DFT results

Sc2BiGaO [P4/mmm] by rev-vdW-DF2 (remark: doubtful: it includes the strain energy of another functional's geometry) => E_mix (ref. Sc3GaO and Bi3GaO, both Pm-3m) 37.92 meV/atom